Calculated properties

| Crystal | Symmetry | Functional | Energy of formation [eV/atom] |
|---|---|---|---|
| Ga$_{3}$AlO$_{3}$ | C2/m | r²SCAN | -1.87 |